| formula | system | theory | remark | reaction energy with the products still adsorbed, referenced to the separated reactants [eV] |
|---|---|---|---|---|
| bare Ru(0001) | reaction [C5H14NSi]* + HfCpCl3 → Cl* + [C5H14NSi]Hf(C5H5)Cl2* (HfCpCl3 = trichloro(cyclopentadienyl)hafnium) at a full inhibitor layer of (dimethylamino)trimethylsilane (bound by SiMe3(NMe2) → SiC5H14N* + ½ H2; 1.9 per nm²), 1.57 nm² cell | rev-vdW-DF2//r2SCAN+rVV10 | not checked against measurements | 0.09 |